Simulation summary

O4Tl2W [I-42d] by GGA-PBE -> atomic volume 24.8 Å3/atom